First-principles data

## initially bare wurtzite ZnO(10-10), after replacing 1.5 O per nm² by 2 F each, 1.34 nm² cell
rev-vdW-DF2//r2SCAN+rVV10 results
vacuum level offset between the modified and unmodified surfaces (modified minus unmodified), referenced to the bulk-like region of the slab: 0.42 eV